| Formula | Case | Functional | Result |
|---|---|---|---|
| rock-salt GaN co-doped with 4.17 at.% Li and 4.17 at.% Ta (cation basis) | unstressed, disorder represented by a single Ga44Li2Ta2N48 quasirandom cell | r2SCAN+rVV10 | effective number of nearest neighbors of Ga 5.9; average bond length of Ga 2.102 angstrom; effective number of nearest neighbors of Ta 5.7; average bond length of Ta 2.083 angstrom; effective number of nearest neighbors of Li 5.9; average bond length of Li 2.216 angstrom |
| Ga-doped antipolar orthorhombic Pbca ZrO2 with 6.25% Ga on the cation sites and 1.56% charge-compensating O vacancies on the O sites | Zr30Ga2O63 SQS supercell, one configuration, matched to the polar phase's (111) plane at -3% biaxial strain, own lowest-energy orientation | r2SCAN+rVV10 | effective number of nearest neighbors of Ga 5.3; average bond length of Ga 1.991 angstrom; effective number of nearest neighbors of Zr 6.7; average bond length of Zr 2.124 angstrom; effective number of nearest neighbors of O 3.4; average bond length of O 2.114 angstrom |
| rock-salt GaN co-doped with 4.17 at.% Be and 4.17 at.% Zr (cation basis) | unstressed, disorder represented by a single Ga44Be2Zr2N48 quasirandom cell | r2SCAN+rVV10 | effective number of nearest neighbors of Ga 5.9; average bond length of Ga 2.105 angstrom; effective number of nearest neighbors of Zr 5.9; average bond length of Zr 2.181 angstrom; effective number of nearest neighbors of Be 3.0; average bond length of Be 1.713 angstrom |